Calculated properties

[Y(C5H7O2)(H2O)6]²⁺(aq), dodecahedral, singlet, ligand bound by 2 carbonyl O; ligand, in any protonation state: acetylacetonate by ωB97M-V/SMD//B3LYP-D4 with no outer waters → lowest Wiberg bond order from Y to the ligand's carbonyl O 0.41, highest Wiberg bond order from Y to the ligand's carbonyl O 0.44, lowest Wiberg bond order from Y to water 0.28, highest Wiberg bond order from Y to water 0.31
sinoite (Si2N2O), vacancy–vacancy defect pair (V_O–V_O), charge -1, spin 1/2, about Cs symmetry, nucleus: Si with 3 N at 1.76 to 1.83 Å and 1 Si at 2.44 Å, with the most spin, mean of 2 alike by r²SCAN on HSE06 geometries → net spin on the atom (in its Voronoi cell) 0.167 electrons